r²SCAN gives Ga2Rh [Fm-3m] a density of states within about 0.2 eV of the Fermi energy of 0.460 states/eV per atom, a Fermi velocity averaged over the Fermi surface of 8.742 10⁵ m/s, a modulus of rigidity (Hill average) of 22.89 GPa, a modulus of elasticity (Hill average) of 65.01 GPa, an elastic stiffness c11 of 157.5 GPa and an elastic stiffness c12 of 124.2 GPa. HSEsol predicts that Au3InBi [P3m1] (+3% biaxial strain in the (0001) plane) has a density of states within about 0.2 eV of the Fermi energy of 0.265 states/eV per atom. r2SCAN-L predicts that AgPd2La2 [Cmmm] ((001)-plane biaxial strain: -3%, cell clamped out of plane) has a density of states within about 0.2 eV of the Fermi energy of 0.703 states/eV per atom. HSEsol predicts that Co2Ag2In3Sb3 [P3m1] has a density of states within about 0.2 eV of the Fermi energy of 0.355 states/eV per atom. GGA-PBEsol predicts that rock-salt HfN [Fm-3m] (-1.2% uniaxial strain along [111]) has a density of states within about 0.2 eV of the Fermi energy of 0.300 states/eV per atom, a Fermi velocity averaged over the Fermi surface of 10.86 10⁵ m/s, a strain energy of 1.795 meV per atom and a uniaxial stress (tension positive) of -4.029 GPa. r2SCAN+rVV10 predicts that NiFe2Mn [P4/mmm] has a density of states within about 0.2 eV of the Fermi energy of 0.638 states/eV per atom, a Fermi velocity averaged over the Fermi surface of 3.474 10⁵ m/s, a spin polarisation near the Fermi level of -51.44 % and a maximum local spin moment of 3.491 μB. HSE03 predicts that TaSiGe [P3_112] ([0001] axis strained uniaxially by -2.4%) has a density of states within about 0.2 eV of the Fermi energy of 0.289 states/eV per atom, a strain energy of 12.96 meV per atom and a uniaxial stress (tension positive) of -11.73 GPa. HSE12s predicts that BiSnIn2Au [P3m1] has a density of states within about 0.2 eV of the Fermi energy of 0.404 states/eV per atom. HSE predicts that CsCl-type BiTh has a density of states within about 0.2 eV of the Fermi energy of 0.902 states/eV per atom, a Fermi velocity averaged over the Fermi surface of 4.709 10⁵ m/s, a modulus of rigidity (Hill average) of 29.52 GPa, a modulus of elasticity (Hill average) of 78.93 GPa, an elastic stiffness c11 of 116.5 GPa and an elastic stiffness c12 of 62.61 GPa. GGA-PBEsol predicts that GaAu4 [I-42m] has a density of states within about 0.2 eV of the Fermi energy of 0.391 states/eV per atom. r2SCAN+rVV10 gives NiSbSe4 [C2/m] (at a pressure of 2 GPa) a density of states within about 0.2 eV of the Fermi energy of 0.611 states/eV per atom. PBEsol+D3 gives Pb3P4 [P-43m] (remark: doubtful: this method may have relaxed the cell to another structure than the given one) a density of states within about 0.2 eV of the Fermi energy of 0.648 states/eV per atom.